Calculated properties

Compound  Space group  System  Theory  Aggregate compressional wave velocity VP [km s⁻¹]  vt (polycrystal) [km s⁻¹]  θD from elastic constants [K]
cubic In2Ir  #225  on the lattice of IrPb2  MACE-MPA-0 (machine-learned potential)  2.487  1.273  145.1